Computed values

Formula  Space group  System  Theory  Remark  Result
InGaO3  Cm  -3.6% uniaxial strain along [010], other dimensions held  r2SCAN  -  conduction-band effective mass 0.22 m0
cubic Pd6MnO8  Fm-3m  -  LDA  -  electronic density of states near the Fermi level (within about 0.4 eV) 0.625 states/eV per atom; spin polarization near EF -4.84 %; largest local magnetic moment (spin contribution) 2.460 Bohr magnetons
monoclinic In2GaAl3N6  Cm  -  PBE  doubtful  mh* (harmonic average over directions) 0.580 m0
trigonal Ge2Ga2Se5  P-3m1  -  rev-vdW-DF2  -  unit-cell edge length a 3.839 Å; length of lattice vector c 15.69 Å; D_calc 5.638 g/cc; average nearest-neighbor distance ⟨dNN⟩ 2.655 Å; distance from gallium to the closest atom in its first coordination shell 2.528 Å; longest Ga bond length in the first coordination shell 2.852 Å